Simulation summary

VCaB₄ (P6/mmm, No. 191), substitutional Ti on the vanadium site, 1/4 substitution by TPSS => mean density of states in a window of roughly ±0.4 eV centred on E_F 0.327 states/eV per atom
BiBaLiI₃Cl₃ (P1, No. 1) by DFT-PBEsol => transverse elastic wave velocity in the polycrystal 1.215 km s⁻¹, elastic Debye temperature θ_D 125.7 K
Sn₂Au₃Sb (C2/c, No. 15) by MS-B86bl => mean density of states in a window of roughly ±0.4 eV centred on E_F 0.378 states/eV per atom
AgPd₅Mn₄ (P4/mmm, No. 123), substitutional Fe on the Mn site (next to 1 Ag, 5 Mn and 8 Pd), 25% Fe doping by HSE03 (remark: not the ground state) => mean density of states in a window of roughly ±0.4 eV centred on E_F 0.339 states/eV per atom, spin polarisation of the electronic states near the Fermi level -27.74 %, net spin magnetisation per cell 18.45 μB, highest spin magnetic moment among all atomic sites 4.491 μB
TlLaI (P3̄m1, No. 164) by HSEsol => CBM effective mass 0.63 m0
CsH4AlO2F4 (C2/c), neutral Al interstitial, 24-atom cell, from the pure elements by DFT (LDA) (remark: doubtful: it includes the strain energy of another functional's geometry) => E_form 1.53 eV
Mg2CdS2Se (Cmc21) by r2SCAN+D4 => direction-averaged hole mass m_h (harmonic mean) 0.691 m0
TaW4Mo (P21/m), (001) surface, 15.5 Å film by optB88-vdW (remark: doubtful: it includes the strain energy of another functional's geometry) => surface energy σ 3.34 J/m^2